Calculated properties

## GaO₃Sc in R32, under an applied pressure of 16 GPa
GGA-PBE results
volumetric strain: -7.226 %

## MoReTe₄ in P-6m2, under an applied pressure of 3 GPa
PBE+D3(BJ) results
volumetric strain: -6.434 %

## NbO₄Sc in P-4m2, under an applied pressure of 16 GPa
GGA-PBE results
volumetric strain: -7.770 %

## tetragonal Ruddlesden-Popper Hf₂O₇Sr₃, under an applied pressure of 3 GPa
r²SCAN results
volumetric strain: -1.911 %

## Ge₃Si₅Sn₂ in R3m, under an applied pressure of 2 GPa
GGA-PBEsol results
volumetric strain: -2.870 %

## Br₂CdO₂Zr in P4mm, under an applied pressure of 2 GPa
PBE+D3(BJ) results
volumetric strain: -5.100 %

## Al₂LaLuO₆ in P4/mmm, under an applied pressure of 2 GPa
GGA-PBE results
volumetric strain: -0.978 %

## Hf₂Mo₃N₆W in P3m1, under an applied pressure of 3 GPa
r²SCAN results
volumetric strain: -0.911 %

## O₄Re₃ in R-3m, under an applied pressure of 6 GPa
GGA-PBEsol results
volumetric strain: -1.741 %

## MoReS₆ in P4/m, under an applied pressure of 2 GPa
GGA-PBEsol results
volumetric strain: -1.533 %

## Ag₂I₃ in R-3c, under an applied pressure of 3 GPa
r²SCAN results
volumetric strain: -7.425 %

## CaLi₂O₄Si in I-42m, under an applied pressure of 2.5 GPa
GGA-PBEsol results
volumetric strain: -2.504 %

## N₂SiZn in P3m1, under an applied pressure of 4.5 GPa
GGA-PBE results
volumetric strain: -2.491 %

## tetragonal NbRu, under an applied pressure of 15 GPa
GGA-PBEsol results
volumetric strain: -5.133 %

## hexagonal NiSe in P6₃/mmc, under an applied pressure of 5 GPa
r²SCAN results
volumetric strain: -3.610 %

## HfMoSe₅ in I4mm, under an applied pressure of 1 GPa
GGA-PBEsol results
volumetric strain: -2.172 %

## CdS₆Zn₅ in P3m1, under an applied pressure of 1 GPa
r²SCAN results
volumetric strain: -1.282 %

## CInSnV in P3m1, under an applied pressure of 1.5 GPa
GGA-PBE results
volumetric strain: -2.603 %

## CPbSnTi in P3m1, under an applied pressure of 1 GPa
GGA-PBEsol results
volumetric strain: -1.321 %

## AsMnPV in P3m1, under an applied pressure of 6 GPa
GGA-PBEsol results
volumetric strain: -3.893 %

## MoP in P-6m2, at 4.5 GPa
GGA-PBEsol results
volumetric strain: -1.849 %

## LaScO3 in R-3c, at 2 GPa
LDA results
volumetric strain: -1.108 %

## B2NP in P-3m1, at 2 GPa
rVV10 results
volumetric strain: -3.943 %

## Al₃GaSb₄ in P-4m2, under an applied pressure of 8 GPa
LDA results
volumetric strain: -10.51 %